Calculated properties

Calculations on a top Y atom (originally bonded to 3 O and 3 F) carrying 2 HCOO (the surface has 2 F fewer) on fluorinated bixbyite Y2O3(111), F areal density 3.1 × 10¹⁴ cm⁻² (periodic surface cell, 1.94 nm² in area) with r2SCAN+rVV10 (remark: a state may be metastable) yield a Bader charge q of the yttrium atom of 2.22 e, a net Bader charge of all ligands of -1.66 e, an outward relaxation of the Y atom of -0.07 Å, a smallest bond length linking the yttrium atom to the surface of 2.16 Å and a number of remaining Y–surface bonds of 4.
With r2SCAN, we obtain for Y replacing Mg (Y(Mg)) in Mg1 O2 Zn1 (Pmc2_1, No. 26) (chemically ordered alloy) a Bader charge of the Y atom in charge state +1 of 2.16 e.
Calculations on the added Y atom (originally bonded to 6 F) carrying 2 hfac (the surface has 2 F fewer) on YF3(010) with one added YF3 unit (periodic surface cell, 1.66 nm² in area) with r2SCAN+rVV10 yield a Bader charge q of the yttrium atom of 2.37 e, a net Bader charge of all ligands of -1.57 e, an outward relaxation of the Y atom of 0.03 Å, a smallest bond length linking the yttrium atom to the surface of 2.12 Å and a number of remaining Y–surface bonds of 4.